First-principles data

compound  symmetry  case  theory  result  lab value
Mg$_{3}$LaAl$_{8}$  P3m1, No. 156  -  SG4  DOS within ~0.4 eV of E$_{F}$ 0.416 states/eV per atom; G$_{VRH}$ 35.09 GPa; Young's modulus E in the Hill approximation 89.58 GPa; C$_{11}$ 110.2 GPa; C$_{12}$ 42.72 GPa; C$_{13}$ 42.44 GPa  -
cubic triiron tetraoxide  -  -  r²SCAN+rVV10  DOS within ~0.4 eV of E$_{F}$ 0.472 states/eV per atom; spin polarization near E$_{F}$ -99.89 %; max. atomic spin moment m$_{s}$ 3.962 μ_B  ordered moment = 4 μB (powder, for Fe, 298 K, A (tetrahedral) site, room temperature uncertain)
Cu$_{2}$C$_{3}$S$_{3}$  P$\bar{1}$, No. 2  gallium on the carbon site (site 1 of 3), 1 of 12 replaced  LDA  DOS within ~0.4 eV of E$_{F}$ 0.245 states/eV per atom  -
PtAg$_{4}$  I4/m, No. 87  -  AM05  DOS within ~0.4 eV of E$_{F}$ 0.296 states/eV per atom  -